First-principles data

crystal  space group  case  functional  remark  result  experimental value
2H-SiC  P63mc  started as wurtzite  r2SCAN  -  ρ_calc 3.223 g cm⁻³; average distance from each atom to its closest neighbor 1.883 Å; a 3.075 Å; c-axis lattice parameter 5.047 Å; minimum Si–neighbor distance d_min 1.883 Å  density = 3.2 g/cm³ (2H wurtzite, single crystal, X-ray density, X-ray diffraction), a = 3.08, c = 5.05 Å (2H (wurtzite))
Ti4Si3Ge  P2/m  at 15 GPa  AM05  -  calculated band-gap energy 0.00 eV  -
MoIr  R-3m  -  PBEsol  -  single-crystal elastic constant C13 161.8 GPa; single-crystal elastic constant C33 676.9 GPa; single-crystal elastic constant C44 160.6 GPa; Poisson's ratio from the Hill-averaged bulk and shear moduli 0.276; longitudinal acoustic velocity (polycrystalline average) 5.868 km s⁻¹; polycrystalline shear wave velocity 3.263 km s⁻¹  -
Rh2O3(II)-type Ga₂O₃  -  +1.2% biaxial strain in the (001) plane  HSE06@PBE  -  calculated band-gap energy 3.85 eV  unstrained Ga2O3 (β, C2/m): band gap = 4.8 eV (298 K)
body-centered cubic Ti  -  at 2 GPa  PBEsol  -  electronic DOS in a window of about ±0.2 eV centered on the Fermi energy 2.097 states/eV per atom; average vF 3.147 10⁵ m/s; single-crystal elastic constant C11 107.5 GPa; single-crystal elastic constant C12 126.2 GPa; single-crystal elastic constant C44 39.81 GPa  -
hexagonal Ag₃In  P6̄m2, no. 187  -  PBE  doubtful  electronic DOS in a window of about ±0.2 eV centered on the Fermi energy 0.285 states/eV per atom; average vF 9.481 10⁵ m/s  -
tetragonal Ge₄O₅  I4/m, no. 87  -  LDA  doubtful: it relaxed to a cell whose proportions differ from the given one's by over 8%  formation energy -1.02 eV atom⁻¹  -
hexagonal Ti₃Co₃SiGe₂  P6̄2c, no. 190  -  MACE-MPA-0 (machine-learned potential)  -  shear modulus (VRH average) 73.48 GPa; modulus of elasticity (Hill average) 194.3 GPa; maximum zone-centre vibrational frequency of the computational cell 410.7 cm^-1; energy relative to the P6̄ ordering -2.764 meV atom⁻¹  -
tetragonal LaAlGe  I4₁md, no. 109  -  optB88-vdW  doubtful: it includes the strain energy of another functional's geometry  formation energy -0.73 eV atom⁻¹  -
TeCrO6  Pm  on the lattice of WCrO6  PBE  -  calculated Eg^dir 0.910 eV  -
orthorhombic IrCu₃  Cmmm, no. 65  on the lattice of CoCu3  PW91  -  calculated band-gap energy 0.00 eV  -
rock-salt RbF  Fm3̄m, no. 225  -  GW (G0W0@PBE)  -  calculated band-gap energy 8.78 eV  band gap = 10.3 eV (NaCl structure)
tetragonal WTiO₄  I4̄m2, no. 119  -  PBE  -  electronic DOS in a window of about ±0.2 eV centered on the Fermi energy 0.338 states/eV per atom; shear modulus (VRH average) 90.53 GPa; modulus of elasticity (Hill average) 232.0 GPa; single-crystal elastic constant C11 488.4 GPa; single-crystal elastic constant C12 199.8 GPa; single-crystal elastic constant C13 45.78 GPa  -
umangite (Cu₃Se₂)  -  +6.75% shear strain between [001] and [110]  PBEsol  doubtful  shear stress 1.695 GPa  -
rhombohedral Ga₃NO₃  R3̄m, no. 166  -1% uniaxial strain along [11-20]  HSE06@PBE  -  calculated band-gap energy 3.07 eV  -
rhombohedral PbGa  R3̄m, no. 166  -  optB86b-vdW  doubtful  total energy with respect to the I4̄m2 structure -70.16 meV atom⁻¹  -